Simulation summary

1. trigonal Ni2Al3 (space group No. 164), migration of the boron interstitial, host Ni pushed off its site and replaced by B in the relaxed initial state: r2SCAN meta-GGA (remark: not checked against measurements; the lowest interstitial has a host atom off its site, which may take a high barrier to reach; in the undisturbed crystal it would dissolve less, bind to vacancies more strongly and perhaps move faster; reaching this path from the most stable site may cost more) diffusion barrier in the (001) plane without zero-point correction 0.88 eV, zero-point-corrected activation energy for migration in the (001) plane 0.88 eV
2. tetragonal InAlP2 (space group No. 115), molybdenum incorporated on the aluminum sublattice (Mo_Al): G₀W₀@r2SCAN + r2SCAN relaxation energies (remark: less sure for a partly filled d or f shell; not converged with the cell's size; not checked against measurements) E(0/−) - E_VBM 1.88 eV
3. bare bixbyite Y2O3(111), reaction Y* + TiF4(g) → [1 Ti in Y's place, with 1 F adsorbed]* + YF3(g) at a top Y atom (originally bonded to 5 O), 1.94 nm² cell: HSE06-D3(BJ)//r2SCAN+rVV10 (remark: not checked against measurements) conversion-step reaction energy (negative = exothermic) -0.43 eV
4. one silver atom adsorbed on a 1T-phase PtS2 monolayer: rev-vdW-DF2 (remark: the same calculation in r2SCAN+rVV10 missed its lab check on metal adatoms) E_ads (vs. isolated atom, negative = bound) -1.193 eV
5. gas-phase dissociation MnCp(CO)2(NH3) → Mn(CO)2(NH3) + Cp: ωB97M-V//ωB97X-D3(BJ) (remark: not checked against measurements; the double hybrid and the other functionals disagree; spin-contaminated) 0 K bond dissociation energy 3.88 eV
6. tetragonal Ti2CN (space group No. 141), migration of the chlorine interstitial, kick-out configuration with Cl in place of C at the energy minimum, transport along the fastest axis [001], 1 bar Cl2 atmosphere, hypothetical dilute solution with no compound forming: RPBE + harmonic transition-state theory on rescaled r2SCAN geometries and vibrations (remark: not checked against measurements; the lowest interstitial has a host atom off its site, which may take a high barrier to reach; in the undisturbed crystal it would dissolve less, bind to vacancies much more strongly and perhaps move faster; the small cell strains the interstitial, raising its energy; the small cell strains the saddle, raising its energy; a lower path may have been missed; reaching this path from the most stable site may cost more) log10 P (permeability in atoms/m/s, T = 100 °C) -126.1, log10 P (permeability in atoms/m/s, T = 400 °C) -62.3, log10 P (permeability in atoms/m/s, T = 800 °C) -32.6
7. GaN, native nitrogen interstitial next to scandium incorporated on the gallium sublattice (N_i–Sc_Ga), charge +2, spin 1/2, about Cs symmetry, nucleus: Ga with 4 N at 1.92 to 1.97 Å, 4.68 Å from the atom with the most spin, mean of 2 alike: HSE06 hybrid DFT (remark: the sign means little, as η is near 1) ⁶⁹Ga nuclear quadrupole coupling eQV_zz/h -10.1 MHz, electric field gradient asymmetry parameter 0.96
8. α-cristobalite SiO2(101) with a single-silanol density of 4.9 nm⁻², reaction O-Zr(NEtMe)3* + H2O + H2O → O-Zr(NEtMe)2(OH)* + HNEtMe + H2O (co-reactant's ligand exchange; following O-H* + Zr(NEtMe)4 → O-Zr(NEtMe)3* + HNEtMe; the grafted Zr is bonded to one O and one OH of the surface), 1.63 nm² supercell: HSE06-D3(BJ)//r2SCAN+rVV10 with a ωB97M-V cluster correction (remark: r2SCAN+rVV10 missed its lab check on barriers; a barrierless path may exist; other bonds change too) activation energy from the adsorbed state 0.45 eV, ΔETS (vs. separated reactants) -0.78 eV, E(TS) − E(adsorbed products) 1.31 eV, overall energy barrier including desorption (largest rise from any state to a subsequent one) 0.45 eV
9. rutile TiO2 (space group P42/mnm), Ga on Ti's site next to interstitial H, charge -1, spin 1/2, about C1 symmetry, nucleus: Ti with 6 O at 1.86 to 2.05 Å, 2.88 Å from the atom with the most spin: r2SCAN on HSE06 geometries (remark: hardly checked against measurements for such a metal; much of the isotropic part may be the PAW potential's error; the orbital term is left out, and may be large; in a test radical the isotropic part was over 25% off the all-electron value) ⁴⁷Ti Fermi contact term a_iso 1.05 MHz
10. initially clean TiO2-terminated tetragonal SrTiO3(001) slab with 9.9 HF per square nanometre adsorbed, removal of one surface atom as TiF4(g), 1.21 nm² surface cell: r2SCAN+rVV10 (remark: not checked against measurements; a rebuilt layer, which a real surface needn't reach; an upper bound) lowest removal energy found among the sites, with any ligands supplied by the surface 4.48 eV
11. 4H-SiC (space group No. 186), fluorine at an interstitial site next to boron incorporated on the carbon sublattice (F_i–B_C), 4H polytype, charge -1, spin 1/2, on the quasi-cubic site of C, about Cs symmetry, nucleus: C with 4 Si at 1.88 to 1.90 Å, 3.04 Å from the atom with the most spin, mean of 2 alike: DD-PBE0 on HSE06 geometries (remark: this charge is never the stable one) ¹³C isotropic hyperfine parameter a_iso 9.82 MHz, b(¹³C) (where A∥ = a + 2b) 2.90 MHz, Voronoi spin population of the atom 0.025 electrons
12. dissociation step *cyclo[CH2CH2CHCHCH] → *CpH + *H on the (0001) surface of Ti5Si3 (Si/Ti-terminated): optB88-vdW//rev-vdW-DF2 (remark: not checked against measurements; the program warned about an electronic state) reaction energy for separately adsorbed reactants and products -0.85 eV